{"compound": "ordered Na0.25Li1.75O", "space_group": "Imm2", "method": "HSE06 hybrid DFT", "heat of formation [eV/atom]": -1.7}
{"compound": "NbW", "space_group": "Cmmm", "method": "r2SCAN meta-GGA", "density of states within about 0.2 eV of the Fermi energy [states/eV per atom]": 0.676, "average band velocity magnitude at EF [10⁵ m/s]": 7.080, "directionally averaged bare plasma frequency [eV]": 8.043, "mean ρ0 × λ over crystal directions [10⁻¹⁶ Ω m²]": 6.868}
{"compound": "Ni5In", "space_group": "P-62m", "method": "GGA-PBEsol", "D_calc [g/cc]": 9.564, "average nearest-neighbour interatomic distance [Å]": 2.486, "cell parameter a [Å]": 4.460, "c-axis lattice parameter [Å]": 4.115, "average distance from the Ni site to its 12 nearest neighbors [Å]": 2.552}
{"compound": "InGa", "space_group": "P4/mmm", "method": "DFT-LDA", "density of states within about 0.2 eV of the Fermi energy [states/eV per atom]": 0.391}
{"compound": "AgCu3Al4", "space_group": "Cmmm", "method": "r2SCAN meta-GGA", "D_calc [g/cc]": 6.064, "average nearest-neighbour interatomic distance [Å]": 2.603, "cell parameter a [Å]": 6.654, "unit-cell edge length b [Å]": 12.18, "c-axis lattice parameter [Å]": 2.746}
{"compound": "BaPt4O8", "space_group": "R-3m", "method": "HSE06 hybrid DFT", "remark": "doubtful: it includes the strain energy of another functional's geometry", "heat of formation [eV/atom]": -0.7}
{"compound": "W5Al", "space_group": "P4/mmm", "system": "on the lattice of Cr5Al", "method": "GGA-PBEsol", "remark": "without LO-TO splitting", "highest-frequency Γ mode without LO–TO splitting [cm-1]": 489}
{"compound": "CdZnSn2Sb4", "space_group": "I-4", "system": "under an applied pressure of 4.5 GPa", "method": "r2SCAN meta-GGA", "V/N [Å³ per atom]": 31}